Calculated properties

HfO2 with a vacant four-coordinated site next to scandium and yttrium under Δμ(O) = −4.15 eV conditions by VASP (PBEsol, Makov-Payne) (remark: Fermi level 2 eV below the conduction edge) => E_form 2.79 eV
F on a fourfold site next to Ti and Mg in Y2O3 at a relative chemical potential Δμ(O) of −4 eV by our DFT code (r2SCAN, Freysoldt) (remark: Fermi level 2 eV below the conduction edge) => E_form -0.796 eV